Computed values

RPBE//rev-vdW-DF2 predicts that Rh(EtCp)(cod) adsorbed on Rh(111) precovered with 1.3 (EtCp) per nm² (1.57 nm² cell, cod: 1,5-cyclooctadiene) (remark: the same calculation in rev-vdW-DF2 missed its lab check on clean surfaces) has a surface binding energy of the adsorbate, E_b (negative if bound) of 0.51 eV and an adsorption energy penalty vs. the clean surface (positive = weaker binding) of 0.14 eV.

r2SCAN+rVV10 gives the reaction O-H* + RuCpEt(CO)2 → O-Ru(C5H5)(CO)2* + C2H6 (first ligand exchange) on α-cristobalite SiO2(101) with 4.9 single silanols per nm² (1.63 nm² cell) (remark: this method missed its lab check on barriers) an E_a (relative to the adsorbed state) of 1.31 eV, an E_TS relative to separated reactants of 0.58 eV, a reverse activation energy from the adsorbed products of 1.47 eV and an E_a,overall incl. desorption (largest energy increase from any state to a later one) of 1.31 eV.

r2SCAN predicts that nitrogen at the coincidence-lattice interface between the (110) face of Mo and the (001) face of TiN (most stable interstitial configuration, interfacial area of 0.84 nm² per solute, 12:10 surface-cell matching, rotated 26.2°, strains of -1.9% and -4.1% applied to TiN) (remark: not checked against measurements; an idealized interface, with no sites tried inside the TiN) has a solute segregation energy, referenced to an interstitial site in bulk Mo (negative values favour segregation) of -2.32 eV.

B2GP-PLYP-D3(BJ)//ωB97X-D3(BJ) predicts that the gas-phase dissociative ionization e⁻ + MgCp(SH) → MgCp + SH⁺ + 2 e⁻ (remark: not checked against measurements) has a reaction threshold energy from thermochemistry at 0 K of 13.88 eV.

PBEsol + Boltzmann transport with a constant mean free path predicts that Ir1 Sc2 (#227) (crystal structure from r2SCAN) (remark: the same calculation in r2SCAN missed its lab check) has an effective carrier density derived from the magnitude of the averaged Hall coefficient at 295 K of 0.781 ×10²² cm⁻³ and a Hall-effect mobility at 295 K per nm of carrier mean free path of 2.67 cm²/(V s).

r2SCAN (VASP) predicts that Pt_Au at the (111) intrinsic stacking fault in Au (#225) has a relaxation volume at a bulk-like site far from the fault plane of -2.6 Å³.

RPBE + harmonic transition-state theory on rescaled r2SCAN geometries and vibrations predicts that H migration by the interstitial mechanism in Ni3Al (Pm-3m) (no tunneling) (remark: not checked against measurements; run without spin, though r2SCAN would give the crystal moments) has a base-10 logarithm of the diffusivity D (m²/s) at 100 °C of -20.2, a base-10 logarithm of the diffusivity D (m²/s) at 400 °C of -13.5, a base-10 logarithm of the diffusivity D (m²/s) at 800 °C of -10.5, an Arrhenius activation energy E_a of diffusion at 400 °C of 1.11 eV and a common logarithm of the diffusion frequency factor D₀ in m²/s at 400 °C of -5.2.

HSE06-D3(BJ)//r2SCAN+rVV10 gives the etch step (*Si)2(*SiH)SiF + HCl(g) → (*Si)(*SiH)SiClF + *SiH (HCl breaking the Si-Si back bond) on Si(100)-(2×1), with one H on each dimer atom (1.18 nm² cell) (remark: r2SCAN+rVV10 missed its lab check on barriers) an activation energy E_a, referenced to the adsorbed state of 1.44 eV, a transition state energy with respect to the separated reactants of 1.14 eV, a barrier height for the reverse reaction of 1.51 eV and an overall energy barrier (largest energy rise from any state to any later state) of 1.44 eV.

PBEsol on r2SCAN+rVV10 geometries predicts that a wurtzite AlN(0001) film sandwiched between two V(110) electrodes under short-circuit boundary conditions (t_FE = 8 cation layers, V (bcc) strained to the FE, abrupt interfaces, single domain) (remark: the same calculation in HSE06 missed its lab check) has an electron barrier Φ_e at the interface with negative bound polarization charge of 1.44 eV, an electron Schottky barrier height with polarization pointing toward the interface of 2.41 eV, a p-type SBH (polarization away from the interface) of 2.81 eV and a hole SBH at the interface on the head side of the polarization vector of 1.84 eV.

PBEsol predicts that tetragonal (P42/nmc) ZrO2 with Al on 6.25% of the cation sites and compensating vacancies on 1.56% of the O sites (clamped to the polar phase's (111) plane at -1% biaxial strain, in its own lowest orientation, one quasi-random Zr30Al2O63 cell) (remark: the same calculation in r2SCAN+rVV10 missed its lab check; functionals disagree widely) has a direction-averaged clamped-strain static permittivity of 53.6, a clamped static out-of-plane κ for a fourfold axis about 55° to the film normal of 70.2, a minimum principal value of the static relative permittivity tensor at fixed strain of 20.5, an intermediate principal static dielectric constant at constant strain of 47.4 and an ε_max^S (static, largest principal value) of 92.9.

HSE06 on r2SCAN geometries gives an O atom (bonded to 1 In and 2 Ga at 1.82 to 2.12 Å) in amorphous InGaZnO4 (cooled at 270 K/ps) (defect-free, quenched sample 2) (remark: such values missed their lab check; a learned potential made the glass) a C_Q(¹⁷O) of 4.85 MHz.

HSE06 ΔSCF on r2SCAN+rVV10 geometries predicts that a C atom (in C2H6ClSi; bonded to 3 H and Si; one of 2 alike) of reacted SiMe2Cl2 (split into C2H6ClSi (on O) and Cl (with no bond to the surface)) on amorphous Al2O3 with 7.2 OH per nm² (coverage 0.90 per nm²) (remark: not checked against measurements; one small patch, and a learned potential made the glass; the surface is metastable, as it has a lower form; other products may be lower) has a core-level C 1s binding-energy shift (relative to C bonded to 3 H and Si in gaseous SiMe2Cl2) of -1.36 eV.

LAK on r2SCAN geometries predicts that an In atom (bonded to 5 O; to 6 O without the defect; 3.88 Å from the defect) at an O vacancy holding one H (charge +1; as H on metal; the missing O was bonded to 3 Ga; nearest metals Ga at 1.7 Å, Ga at 2.7 Å, Zn at 3.2 Å, Ga at 3.3 Å and Zn at 3.5 Å) in amorphous mixed oxide of indium, gallium and zinc in the atomic proportions 1:2:1 (remark: such values missed their lab check, which had only other elements; a learned potential made the glass) has a quadrupole coupling constant C_Q of ¹¹⁵In of 180 MHz.

RPBE//rev-vdW-DF2 predicts that the H-transfer step from adsorbed NH2N to the Ru(10-15) surface, NH2N* → NHN* + H* has a barrier height from the adsorbed reactant to the transition state of 0.74 eV.

r2SCAN gives Ga1 N1 (#186) (WZ structure, constant hydrostatic P = 8 GPa, tension ∥ [0001], other σ_ij relaxed, σ and ε referenced to the hydrostatic state at P) a Ga-N bond length (most elongated bond of this type) under a tensile strain of 12.5% of 2.117 angstrom, a Ga-N bond length (most elongated bond of this type) under a tensile strain of 15% of 2.192 angstrom, a Ga-N bond length (most elongated bond of this type) under a tensile strain of 15.8% of 2.224 angstrom, a Ga-N bond length (most elongated bond of this type) under a tensile strain of 17.5% of 2.290 angstrom and a Ga-N bond length (most elongated bond of this type) under a tensile strain of 20% of 2.433 angstrom.

transition-state theory on ωB97M-V with Lindemann falloff gives the gas-phase reaction Ni(Me-amd)2 → NiH(Me-amd) + CH3NC(CH3)NCH2 (Me-amd: N,N'-dimethylacetamidinate) (remark: this method missed its lab check on main-group rates; the saddle lies below the separated products; unsure, as CCSD(T) disagrees; a ground state's spin is unsure; a bond opens before this saddle, over an unknown barrier; the products need a change of spin) a log₁₀ k_ub (s⁻¹), upper bound at T = 300 °C and p(N2) = 100 Pa of -2.3.

rev-vdW-DF2 gives the surface reaction CH3NC* + O* ⟶ CH2NC* + OH* on the Ni(111) slab (remark: this method missed its lab check) an activation barrier with respect to the separately adsorbed reactants of 1.16 eV.

HSE06 predicts that V_O in O4 Si1 Zr1 (#141) (charge -1, spin 1/2, about Cs symmetry, nucleus: Zr with 7 O at 2.21 to 2.37 Å, with the most spin) (remark: hardly checked against measurements for such a metal; much of the isotropic part may be the PAW potential's error; the isotropic part is numerically unsure by about 3 MHz; the orbital term is left out, and may be large; the isotropic part lacks core polarization) has an isotropic ⁹¹Zr HFCC of 137 MHz.

r2SCAN+rVV10 gives one Ni atom on free-standing monolayer 1H-MoS2 with O in place of one S of the upper face (where it lands from above, in a periodic sheet of 81 atoms) an energy of the highest occupied state referenced to the atom-side vacuum level of -5.45 eV and an ε_LUMO relative to E_vac on the atom's side of -4.28 eV.

rev-vdW-DF2//r2SCAN+rVV10 gives the reaction Hf(NEtMe)4 → HfC12H32N4(H)* (in which the surface's O-H bond parts, with what it took from the surface in brackets; Hf(NEtMe)4 = tetrakis(ethylmethylamido)hafnium) at a full inhibitor layer of aniline (bound by aniline + OH* → C6H6N* + H2O; 4.2 per nm²) on amorphous HfO2 surface bearing 6.7 OH groups per nm² (1.19 nm² supercell) (remark: not checked against measurements; a surface atom is drawn up, over an unknown barrier; an unconfirmed saddle; crowded by its periodic images; one patch of a glass that a learned potential made) an activation energy E_a referenced to the adsorbed state of 2.04 eV.

HISS gives an N vacancy near the interface of Si3N4 deposited on the polar faces of GaN (6.0 Å inside GaN from its N-polar (000-1) interface with Si3N4 (interface 2), bonded to 4 Ga) (remark: one site in one model; shallow levels aren't counted) a charge state with minimum formation energy at the GaN VBM of 3 e and an equilibrium charge state with E_F at the conduction band edge of GaN of -1 e.

r2SCAN gives one H atom captured in an O vacancy in a-InGaZnO_x (In:Ga:Zn = 3:2:1) (H bound to Ga/In at 1.63/2.02 Å, q = +1, no O closer to H than the one at 2.68 Å) (remark: a learned potential made the glass; this method's wavenumbers just missed their lab check) a frequency of the highest harmonic H mode of 1703 1/cm and a Bader net charge on hydrogen of -0.47 e.

PBEsol + Boltzmann transport with a constant relaxation time gives Zr2TlC MAX phase (crystal structure from r2SCAN) (remark: the same calculation in r2SCAN missed its lab check on Hall coefficients for a constant mean free path; so anisotropic that a polycrystal's value can lie far from the mean) a low-field ordinary Hall constant at 295 K for a field applied along the a direction (positive if hole-like) of 7.93 ×10⁻¹⁰ m³/C, a low-field ordinary Hall coeff. (295 K, B ∥ c, n-type negative) of 3.10 ×10⁻¹⁰ m³/C and a 295 K ordinary Hall coeff. (low field, avg. over directions, − for electrons, + for holes) of 6.32 ×10⁻¹⁰ m³/C.

LDA predicts that an AbA BcB CaC AbA homostructure of 4 WS2 monolayers (sites labeled bottom to top, uppercase for anions and lowercase for cations) (remark: not checked against measurements) has a VBM relative to the vacuum level above of -5.400 eV and a conduction band edge with respect to the vacuum level above the slab of -4.422 eV.